Calculated properties

With HSE06, we obtain for F replacing N next to Fe replacing Ga in wurtzite gallium mononitride (P6_3mc) (charge +1, spin 2, about Cs symmetry, nucleus: Ga with 4 N at 1.94 to 1.96 Å, 2.88 Å from the atom with the most spin, mean of 2 alike) a quadrupole coupling eQVzz/h of ⁶⁹Ga of 3.43 MHz, a field-gradient asymmetry η of 0.62, a net spin on the atom (in its Voronoi cell) of 0.001 electrons, a net s spin on the atom (in its PAW sphere) of 0.002 electrons, a net p spin on the atom (in its PAW sphere) of 0.002 electrons and a net d spin on the atom (in its PAW sphere) of 0.001 electrons.